Simulation summary

r²SCAN+SOC run on C4H7GaO8 [Ibam] finished: valence-band spin splitting = 0.00 meV, spin-splitting coefficient αVB = 0.00 eV Å, spin splitting of the conduction band = 0.00 meV, spin-splitting coefficient α for conduction electrons = 0.00 eV Å
r²SCAN+SOC run on cesium zinc chloride (Cs6ZnCl8) [R-3] finished: valence-band spin splitting = 0.00 meV, spin-splitting coefficient αVB = 0.00 eV Å, spin splitting of the conduction band = 0.00 meV, spin-splitting coefficient α for conduction electrons = 0.00 eV Å
r²SCAN+SOC run on potassium manganese hydride (K2MnH9) [P-62m] finished: valence-band spin splitting = 0.00 meV, spin splitting of the conduction band = 0.00 meV
r²SCAN+SOC run on potassium silver telluride (KAg3Te2) [C2/m] finished: valence-band spin splitting = 0.00 meV, spin-splitting coefficient αVB = 0.00 eV Å, spin splitting of the conduction band = 0.00 meV, spin-splitting coefficient α for conduction electrons = 0.00 eV Å
r²SCAN+SOC run on ordered Cs0.5Rb0.5CaSb [P4mm] finished: valence-band spin splitting = 0.00 meV, spin splitting of the conduction band = 0.00 meV
r²SCAN+SOC run on sodium lithium cadmium chloride (Na2LiCdCl5) [Cmc21] finished: valence-band spin splitting = 0.00 meV, spin splitting of the conduction band = 0.00 meV
r²SCAN+SOC run on C20H36BrCuN4 [I-4m2] finished: valence-band spin splitting = 1 meV, spin splitting of the conduction band = 0.00 meV
r²SCAN+SOC run on sodium titanium selenide (Na2TiSe3) [C2/m] finished: valence-band spin splitting = 0.00 meV, spin-splitting coefficient αVB = 0.00 eV Å, spin splitting of the conduction band = 0.00 meV, spin-splitting coefficient α for conduction electrons = 0.00 eV Å
r²SCAN+SOC run on Cl6 Cs1 Sb1 Tl2 [R3] finished: valence-band spin splitting = 0.00 meV, spin splitting of the conduction band = 6 meV, spin-splitting coefficient α for conduction electrons = 0.09 eV Å
r²SCAN+SOC run on Ca3WO5Cl2 [Pnma] finished: valence-band spin splitting = 0.00 meV, spin-splitting coefficient αVB = 0.00 eV Å, spin splitting of the conduction band = 0.00 meV, spin-splitting coefficient α for conduction electrons = 0.00 eV Å
r²SCAN+SOC run on thallium magnesium protactinium sulfide (Tl3Mg2PaS6) [C2/m] finished: valence-band spin splitting = 0.00 meV, spin-splitting coefficient αVB = 0.00 eV Å, spin splitting of the conduction band = 0.00 meV, spin-splitting coefficient α for conduction electrons = 0.00 eV Å
r²SCAN+SOC run on CsSrAs [Pnma] finished: valence-band spin splitting = 0.00 meV, spin-splitting coefficient αVB = 0.00 eV Å, spin splitting of the conduction band = 0.00 meV, spin-splitting coefficient α for conduction electrons = 0.00 eV Å